Simulation summary

Compound	Space group	System	Functional	Remark	Result
Pt4Pd3Al	C2/m	Cd substituting for Al, 1 in 4	r2SCAN+SOC	-	electronic DOS in a window of about ±0.4 eV centered on the Fermi energy 0.955 states/eV per atom
Ga3NP2	Imm2	(010) surface, 21.9 Å film	HSEsol	-	electron affinity 4.66 eV
Hf5Ta2C7	P-1	neutral C vacancy (next to 3 Hf and 3 Ta), 28-atom cell, from the pure elements	rev-vdW-DF2	doubtful: it includes the strain energy of another functional's geometry	formation energy E_f 1.57 eV
Mg3Bi2	R-3c	(0001) surface, 14.3 Å film	MS-PBEl	-	ionization potential 5.02 eV